First-principles data

1. Ti2PdZn in F-43m, no. 216, Ga_{Zn} center, site fraction 1/8: HSE substitution energy -0.99 eV
2. Mn2Fe5Co in P-6m2, no. 187, (11-20) slab, 4.9 Å thick: GGA-PBEsol (remark: doubtful: the cells may differ in a second way, such as a distortion that only some of them made, so their differences needn't come from the stated change) net magnetic moment 2.33 μB/atom
3. Ag2Sn in I4/mmm, no. 139, (100) slab, 9.1 Å thick: PET-OMat-S (machine-learned potential) surface energy 0.60 J/m2
4. ZnHfN2 in R-3m, (11-20) surface, 8.3 Å film: HSE mean distance to the nearest neighbour 1.890 Å, distance between the film's outermost nuclei 6.881 Å, shortest distance between two atoms 1.809 Å
5. In5Al2NP6 in P1, no. 1, Si_{P} center (site 3 of 6), site fraction 1/12: BEEF-vdW (remark: doubtful: it includes the strain energy of another functional's geometry) substitution energy 2.24 eV
6. Ti3HfCN3 in Pm-3m, no. 221, Sn_{Hf} center, site fraction 1/4: r²SCAN lattice constant a 4.347 Å, mean distance from the doped site to its 6 nearest neighbours 2.153 Å, change in volume per atom 0.247 %
7. La5Ag3 in P4/mmm, Y substituting for La (next to 8 Ag and 6 La), 1 in 20: HSE density of states within about 0.4 eV of the Fermi level 0.959 states/eV per atom
8. InAlSe3, free-standing 2D crystal: MS1 (remark: doubtful) electron affinity 4.78 eV
9. PtNi3 in P6_3/mmc, no. 194, Mn_{Ni} center, site fraction 1/18: HSE (remark: doubtful: it includes the strain energy of another functional's geometry) substitution energy -0.59 eV
10. CaIr2B2, (010)-cut slab, approximately 9 Å thick, with Gd on the outermost Ca sites: HSE12s work function 4.67 eV
11. ZnInF5 in C2/c, no. 15, V_{F}^{0} center (site 3 of 3), 28-atom cell, μi = μi(pure element): r²SCAN+D3(BJ)-ATM (remark: doubtful: it includes the strain energy of another functional's geometry) formation energy 4.90 eV
12. TiNiAl5 in R3m, no. 160, Si_{Al} center (site 5 of 5), site fraction 1/20: r²SCAN lattice constant a 2.844 Å, lattice constant c 44.97 Å, mean distance from the doped site to its 12 nearest neighbours 2.796 Å, change in volume per atom -0.728 %